Relaxed structures from a DFT study of Pt on Al's site in AlN (P63mc)

They can include metastable forms and reference structures, such as a clean host or a free molecule. Learned potentials proposed many of the starting structures, and made any amorphous part.

A periodic cell (Al79N80Pt, net moment 3 μB), relaxed in HSE06:
160
Lattice="-12.4285 0 0 6.2142 -5.3817 9.9579 -1.5536 13.4542 0" pbc="T T T"
Pt -12.428 1.797 0.024
Al -9.291 1.801 0.006
Al -6.214 1.798 0
Al -3.137 1.802 0.007
Al -10.853 4.514 0.007
Al -1.575 4.515 0.008
Al -12.416 12.525 0.004
Al -3.118 12.526 0.005
N -10.872 -0.897 1.901
N -7.767 -0.894 1.898
N -4.66 -0.893 1.898
N -1.554 -0.896 1.902
N -9.32 1.794 1.904
N -6.213 1.797 1.9
N -3.107 1.794 1.904
N -10.875 4.489 1.905
N -7.769 4.482 1.897
N -4.658 4.484 1.899
N -1.552 4.49 1.906
N -9.318 7.177 1.899
N -6.213 7.174 1.898
N -3.108 7.179 1.898
N -0.001 7.177 1.898
N -10.874 9.864 1.899
N -7.766 9.868 1.899
N -4.662 9.865 1.899
N -1.553 9.871 1.897
N 0.001 1.796 2.121
Al -10.85 0.884 2.529
Al -7.763 0.899 2.489
Al -4.664 0.9 2.49
Al -1.578 0.884 2.529
Al -9.323 3.588 2.494
Al -6.213 3.59 2.488
Al -3.104 3.589 2.495
Al 0 3.619 2.53
Al -10.874 6.285 2.488
Al -7.767 6.276 2.482
Al -4.658 6.279 2.485
Al -1.555 6.286 2.492
Al -9.319 8.97 2.485
Al -6.214 8.968 2.485
Al -3.106 8.972 2.485
Al -0.001 8.971 2.485
Al -10.872 11.658 2.484
Al -7.767 11.663 2.483
Al -4.663 11.659 2.484
Al -1.553 11.664 2.493
N -9.323 -1.793 4.38
N -6.214 -1.79 4.385
N -3.105 -1.792 4.38
N 0 -1.791 4.392
N -7.766 0.903 4.387
N -4.661 0.903 4.387
N -1.568 0.89 4.421
N 1.569 0.89 4.421
N -9.323 3.59 4.393
N -6.213 3.59 4.389
N -3.105 3.59 4.394
N 0 3.607 4.422
N -7.767 6.275 4.379
N -4.657 6.278 4.384
N -1.555 6.284 4.392
N 1.552 6.281 4.386
N -9.321 8.97 4.386
N -6.213 8.969 4.385
N -3.104 8.971 4.383
N -0.002 8.97 4.383
Al -7.773 -0.892 4.966
Al -4.655 -0.892 4.966
Al -1.555 -0.902 4.99
Al 1.556 -0.902 4.99
Al -9.315 1.798 4.991
Al -6.214 1.796 4.979
Al -3.113 1.798 4.991
Al 0 1.796 4.973
Al -7.767 4.485 4.978
Al -4.66 4.486 4.978
Al -1.558 4.494 4.992
Al 1.558 4.492 4.991
Al -9.32 7.171 4.965
Al -6.214 7.169 4.964
Al -3.108 7.179 4.978
Al 0 7.178 4.978
Al -7.767 9.869 4.965
Al -4.656 9.869 4.964
Al -1.553 9.867 4.976
Al 1.549 9.869 4.964
N -6.213 -3.586 6.873
N -3.097 -3.581 6.857
N 0.001 -3.586 6.874
N 3.099 -3.58 6.857
N -7.778 -0.889 6.859
N -4.649 -0.889 6.859
N -1.552 -0.899 6.886
N 1.553 -0.899 6.886
N -6.213 1.793 6.88
N -3.107 1.799 6.886
N 0 1.795 6.879
N 3.109 1.799 6.886
N -7.766 4.483 6.878
N -4.66 4.483 6.877
N -1.556 4.49 6.888
N 1.556 4.487 6.886
N -9.32 7.164 6.858
N -6.214 7.163 6.857
N -3.108 7.178 6.879
N 0.002 7.178 6.879
Al -6.214 -1.773 7.424
Al -6.198 8.96 7.423
Al 3.092 8.961 7.423
Al -3.108 -1.794 7.463
Al 0.001 -1.795 7.47
Al 3.109 -1.793 7.463
Al -7.769 0.899 7.469
Al -4.658 0.899 7.469
Al -1.552 0.898 7.465
Al 1.553 0.899 7.465
Al -6.213 3.588 7.467
Al -3.107 3.591 7.472
Al 0 3.588 7.466
Al 3.108 3.591 7.471
Al -7.767 6.278 7.459
Al -4.661 6.277 7.465
Al -1.553 6.284 7.471
Al 1.555 6.28 7.469
Al -3.106 8.973 7.465
Al 0 8.974 7.465
N -4.508 -4.573 9.296
N 4.508 -4.573 9.296
N -6.214 -1.612 9.298
N -1.537 -4.483 9.366
N 1.537 -4.481 9.366
N -3.106 -1.791 9.366
N 0.001 -1.791 9.37
N 3.106 -1.79 9.367
N -4.649 0.919 9.369
N -1.552 0.897 9.368
N 1.553 0.9 9.368
N 4.649 0.919 9.368
N -6.213 3.589 9.368
N -3.1 3.59 9.371
N -0.003 3.584 9.368
N 3.105 3.594 9.37
N -7.767 6.277 9.363
N -4.649 6.259 9.366
N -1.552 6.281 9.37
N 1.542 6.262 9.369
Al -1.551 -0.894 9.954
Al 1.552 -0.892 9.955
Al -6.214 1.796 9.955
Al -3.098 1.802 9.956
Al -0.001 1.793 9.954
Al 3.101 1.804 9.956
Al -4.655 4.475 9.957
Al -1.551 4.488 9.955
Al 1.546 4.478 9.956
Al 4.661 4.483 9.955
Al -3.106 7.177 9.953
Al 0 7.179 9.954

A periodic cell (Al79N80Pt, charge -1, net moment 2 μB), relaxed in HSE06:
160
Lattice="-12.4285 0 0 6.2142 -5.3817 9.9579 -1.5536 13.4542 0" pbc="T T T"
Al -9.326 1.785 0.001
Al -6.212 1.797 0.001
Al -3.095 1.796 0.003
Al -10.861 4.53 0.007
Al -1.579 4.533 0.011
Al -9.303 7.192 0
Al -3.127 7.195 0.002
Al -10.867 9.849 0.001
Al -1.556 9.857 -0.001
Al -12.425 12.52 0.01
Al -3.103 12.534 0.008
N -10.873 -0.913 1.911
N -7.768 -0.897 1.899
N -4.659 -0.893 1.899
N -1.555 -0.908 1.909
N -9.321 1.791 1.905
N -6.214 1.797 1.901
N -3.106 1.795 1.906
N -10.872 4.498 1.909
N -7.771 4.48 1.897
N -4.661 4.484 1.899
N -1.561 4.502 1.915
N -9.315 7.18 1.902
N -6.216 7.173 1.897
N -3.115 7.182 1.904
N -0.002 7.177 1.901
N -10.872 9.857 1.903
N -7.765 9.869 1.897
N -4.666 9.862 1.901
N -1.555 9.863 1.903
N 0.001 1.79 2.137
Al -10.868 0.882 2.506
Al -7.768 0.9 2.484
Al -4.659 0.902 2.485
Al -1.56 0.887 2.506
Al -9.33 3.584 2.488
Al -6.215 3.588 2.488
Al -3.103 3.587 2.492
Al -0.003 3.6 2.505
Al -10.875 6.286 2.489
Al -7.768 6.273 2.483
Al -4.661 6.277 2.487
Al -1.558 6.289 2.495
Al -9.316 8.971 2.49
Al -6.217 8.967 2.487
Al -3.11 8.972 2.491
Al -0.001 8.968 2.488
Al -10.874 11.654 2.485
Al -7.766 11.664 2.483
Al -4.662 11.658 2.484
Al -1.554 11.66 2.496
N -9.322 -1.798 4.38
N -6.214 -1.79 4.383
N -3.108 -1.798 4.381
N -0.001 -1.797 4.397
N -7.766 0.903 4.382
N -4.664 0.904 4.384
N -1.574 0.885 4.416
N 1.572 0.884 4.416
N -9.324 3.589 4.391
N -6.215 3.588 4.389
N -3.107 3.591 4.395
N -0.002 3.614 4.417
N -7.768 6.272 4.377
N -4.659 6.277 4.385
N -1.557 6.29 4.397
N 1.553 6.286 4.388
N -9.317 8.971 4.388
N -6.217 8.967 4.385
N -3.108 8.97 4.389
N -0.002 8.97 4.387
Al -0.001 1.795 4.947
Al -7.775 -0.892 4.963
Al -4.655 -0.891 4.965
Al -1.558 -0.903 4.986
Al 1.557 -0.903 4.986
Al -9.318 1.794 4.984
Al -6.215 1.793 4.98
Al -3.111 1.795 4.985
Al -7.77 4.482 4.978
Al -4.662 4.484 4.98
Al -1.556 4.494 4.987
Al 1.554 4.493 4.985
Al -9.318 7.173 4.97
Al -6.217 7.168 4.969
Al -3.112 7.179 4.984
Al 0.001 7.18 4.984
Al -7.766 9.871 4.979
Al -4.662 9.867 4.974
Al -1.554 9.865 4.982
Al 1.554 9.867 4.973
N -7.788 -0.884 6.847
N -6.211 -3.577 6.88
N -3.103 -3.584 6.863
N 0 -3.59 6.88
N 3.104 -3.582 6.863
N -4.644 -0.884 6.85
N -1.554 -0.902 6.885
N 1.55 -0.901 6.884
N -6.215 1.79 6.882
N -3.107 1.801 6.882
N -0.002 1.795 6.867
N 3.105 1.8 6.881
N -7.767 4.478 6.877
N -4.662 4.481 6.878
N -1.557 4.493 6.886
N 1.555 4.489 6.883
N -9.316 7.162 6.856
N -6.217 7.157 6.853
N -3.112 7.177 6.884
N 0.003 7.18 6.884
Al -6.217 -1.751 7.445
Al -3.114 -1.796 7.466
Al -0.001 -1.797 7.47
Al 3.11 -1.793 7.465
Al -7.774 0.898 7.478
Al -4.657 0.899 7.477
Al -1.553 0.898 7.458
Al 1.55 0.899 7.458
Al -6.215 3.584 7.471
Al -3.107 3.591 7.471
Al -0.001 3.587 7.459
Al 3.105 3.59 7.471
Al -7.767 6.274 7.465
Al -4.667 6.276 7.477
Al -1.553 6.286 7.474
Al 1.56 6.282 7.477
Al -6.205 8.952 7.462
Al -3.112 8.974 7.476
Al 0.006 8.976 7.476
Al 3.102 8.959 7.458
N -4.49 -4.635 9.303
N 4.51 -4.608 9.304
N -6.226 -1.446 9.269
N -1.536 -4.48 9.372
N 1.544 -4.474 9.372
N -3.111 -1.791 9.366
N -0.002 -1.791 9.37
N 3.103 -1.784 9.366
N -4.63 0.947 9.373
N -1.55 0.895 9.365
N 1.546 0.9 9.365
N 4.624 0.95 9.373
N -6.214 3.585 9.37
N -3.092 3.594 9.37
N -0.006 3.582 9.364
N 3.095 3.598 9.37
N -4.645 6.239 9.373
N -7.767 6.255 9.364
N -1.55 6.287 9.372
N 1.541 6.255 9.374
Pt -6.195 -3.458 9.932
Al -1.557 -0.9 9.952
Al 1.551 -0.895 9.953
Al -6.218 1.789 9.953
Al -0.004 1.792 9.952
Al -1.548 4.494 9.953
Al 1.542 4.48 9.956
Al -3.114 7.178 9.952
Al 0.008 7.186 9.953

A periodic cell (Al79N80Pt, charge -2, net moment 1 μB), relaxed in HSE06:
160
Lattice="-12.4285 0 0 6.2142 -5.3817 9.9579 -1.5536 13.4542 0" pbc="T T T"
Al -6.203 1.8 0.003
Al -3.054 1.811 0.021
Al -1.547 4.448 0.023
Al -10.835 4.517 0.006
Al -3.116 7.178 0.001
Al -1.549 9.854 -0.001
Al -3.107 12.517 0.013
Pt -0.233 2.142 0.081
N -10.87 -0.92 1.903
N -7.768 -0.899 1.896
N -4.661 -0.897 1.899
N -1.561 -0.925 1.913
N -9.321 1.791 1.906
N -6.218 1.799 1.905
N -3.125 1.794 1.93
N -10.868 4.494 1.913
N -7.769 4.48 1.899
N -4.665 4.486 1.903
N -1.573 4.516 1.94
N -9.312 7.176 1.901
N -6.216 7.169 1.894
N -3.117 7.182 1.906
N 0 7.174 1.904
N -10.87 9.851 1.899
N -7.764 9.865 1.891
N -4.667 9.852 1.895
N -1.553 9.858 1.903
N -0.016 1.738 2.203
Al -10.869 0.875 2.493
Al -7.773 0.901 2.478
Al -4.668 0.902 2.486
Al -1.579 0.872 2.514
Al -9.331 3.579 2.489
Al -6.216 3.587 2.491
Al -3.104 3.587 2.5
Al -0.015 3.565 2.466
Al -10.874 6.279 2.49
Al -7.768 6.27 2.484
Al -4.66 6.276 2.489
Al -1.559 6.29 2.499
Al -9.315 8.966 2.485
Al -6.217 8.962 2.483
Al -3.109 8.97 2.49
Al 0.002 8.964 2.488
Al -4.664 11.648 2.479
Al -10.876 11.65 2.476
Al -7.768 11.661 2.477
Al -1.551 11.659 2.491
N -9.321 -1.806 4.373
N -6.213 -1.796 4.374
N -3.107 -1.807 4.371
N 0 -1.801 4.394
N -7.764 0.899 4.379
N -4.672 0.901 4.383
N -1.593 0.87 4.432
N 1.581 0.875 4.415
N -9.321 3.585 4.394
N -6.215 3.586 4.395
N -3.112 3.59 4.404
N -0.002 3.615 4.407
N -7.767 6.27 4.378
N -4.659 6.277 4.388
N -1.556 6.296 4.405
N 1.555 6.285 4.39
N -9.316 8.965 4.379
N -6.214 8.961 4.375
N -3.106 8.969 4.387
N 0.002 8.969 4.388
Al -0.004 1.789 4.913
Al -7.774 -0.897 4.956
Al -4.65 -0.895 4.951
Al -1.56 -0.912 4.987
Al 1.559 -0.907 4.981
Al -9.316 1.787 4.985
Al -6.218 1.787 4.985
Al -3.119 1.79 4.989
Al -7.77 4.481 4.982
Al -4.663 4.485 4.986
Al -1.552 4.493 4.978
Al 1.551 4.487 4.978
Al -9.316 7.172 4.975
Al -6.217 7.17 4.976
Al -3.112 7.18 4.989
Al 0.005 7.18 4.989
Al -7.764 9.862 4.975
Al -4.663 9.863 4.974
Al -1.551 9.862 4.986
Al 1.56 9.863 4.977
N -7.784 -0.893 6.834
N -4.624 -0.885 6.823
N -6.207 -3.587 6.858
N -3.097 -3.581 6.853
N 0.006 -3.594 6.882
N 3.114 -3.586 6.864
N -1.546 -0.906 6.884
N 1.552 -0.904 6.877
N -6.214 1.782 6.887
N -3.109 1.801 6.886
N 0.001 1.793 6.852
N 3.114 1.792 6.884
N -7.765 4.475 6.88
N -4.664 4.482 6.884
N -1.555 4.494 6.883
N 1.559 4.484 6.88
N -9.313 7.16 6.859
N -6.219 7.158 6.854
N -3.112 7.179 6.889
N 0.008 7.181 6.889
Al -6.198 -1.766 7.411
Al -1.549 0.896 7.448
Al 0.001 3.582 7.448
Al -3.108 -1.798 7.463
Al 0.005 -1.8 7.472
Al 3.114 -1.796 7.466
Al -7.768 0.877 7.494
Al -4.655 0.886 7.483
Al 1.551 0.896 7.451
Al -6.214 3.577 7.475
Al -3.106 3.591 7.47
Al 3.109 3.583 7.471
Al -7.764 6.276 7.471
Al -4.672 6.283 7.485
Al -1.551 6.288 7.475
Al 1.565 6.279 7.479
Al -6.206 8.964 7.496
Al -3.115 8.978 7.486
Al 0.017 8.979 7.492
Al 3.117 8.961 7.491
N -6.165 -1.38 9.192
N 4.483 -4.65 9.321
N -4.469 -4.608 9.292
N -1.521 -4.472 9.379
N 1.552 -4.465 9.384
N -3.089 -1.787 9.361
N 0.002 -1.787 9.371
N 3.078 -1.773 9.354
N -1.545 0.896 9.359
N 1.545 0.904 9.361
N 4.627 0.919 9.387
N -4.615 0.95 9.378
N -6.212 3.573 9.373
N -3.088 3.597 9.368
N -0.007 3.577 9.357
N 3.102 3.587 9.371
N -4.644 6.235 9.377
N 1.537 6.236 9.374
N -7.762 6.25 9.369
N -1.547 6.29 9.372
Al -0.002 1.79 9.948
Al -1.545 4.497 9.947
Al -6.208 7.182 9.95
Al -3.116 7.186 9.947
Al -3.13 -3.598 9.95
Al -1.55 -0.9 9.95
Al 1.552 -0.891 9.952
Al -6.217 1.768 9.954
Al -3.082 1.812 9.956
Al -4.655 4.466 9.956
Al 1.544 4.467 9.952
Al 0.016 7.194 9.951
